[r2SCAN+rVV10] SrTiO3 (perovskite, 8 f.u. cell, 6 Ca in place of Sr, 6 Hf in place of Ti), SG P1, 1 SQS cell, unstressed, pc axes a ≤ b ≤ c (remark: not checked against measurements): unit-cell dimension a = 3.954 Å, length of lattice vector b = 3.960 Å, unit-cell dimension c = 3.985 Å, V/Z = 62.37 Å^3
[r2SCAN+rVV10] indium and yttrium co-doped AlN, hexagonal BN-like polymorph with planarity enforced, 12.5% and 12.5% of cation sites respectively, zero external stress, random alloy modelled by one Al36In6Y6N48 SQS (remark: not checked against measurements): a-axis length = 3.429 Å, cell length c = 4.410 Å
[LDA] zinc blende GaN co-doped with 25% Mg and 25% Ge on the cation sites, zero external stress, random alloy modelled by one Ga24Mg12Ge12N48 SQS (remark: not checked against measurements): a-axis length = 4.491 Å
[r2SCAN+rVV10] polar orthorhombic (Pca21) HfO2 with Ba on 6.25% of the cation sites and Ta on 12.5% of the cation sites, zero external stress, random alloy modelled by one Hf26Ta4Ba2O64 SQS (remark: not checked against measurements): a-axis length = 5.269 Å, unit-cell dimension along the b axis = 5.061 Å, cell length c = 5.069 Å
[r2SCAN+rVV10] zinc blende GaN co-doped with 12.5% Li and 25% Zr on the cation sites, zero external stress, random alloy modelled by one Ga30Zr12Li6N48 SQS (remark: not checked against measurements): a-axis length = 4.628 Å
[r2SCAN+rVV10] CaTiO3 (perovskite, 8 f.u.) with Bi-for-Ca substitution (×2) and Ca vacancy (×1), most stable configuration found, stress-free, Pm symmetry, pseudocubic setting (a ≤ b ≤ c) (remark: not checked against measurements): unit-cell dimension a = 3.819 Å, length of lattice vector b = 3.820 Å, unit-cell dimension c = 3.837 Å, V/Z = 55.98 Å^3
[r2SCAN+rVV10] (001) superlattice composed of the perovskites SrTiO3 and SrHfO3, 3 then 1 cation planes, unstressed, s.g. Pc, a ≤ b in pseudocubic axes (remark: not checked against measurements; its symmetry isn't settled): unit-cell dimension a = 3.944 Å, length of lattice vector b = 3.944 Å, unit-cell dimension c = 3.947 Å, V/Z = 61.41 Å^3, mean metal–anion–metal bridging angle between octahedra = 168.6 degrees, maximum deviation of the cell angles from 90° = 0.1 degrees
[LDA] (111)-oriented rock-salt MgO/ZnO superlattice, repeat unit of 3 + 1 cation layers, cell fully relaxed in R-3m, pseudocubic a, b, c from shortest to longest (remark: not checked against measurements): unit-cell dimension a = 4.176 Å, length of lattice vector b = 4.176 Å, unit-cell dimension c = 4.176 Å, V/Z = 18.21 Å^3, maximum deviation of the cell angles from 90° = 0.1 degrees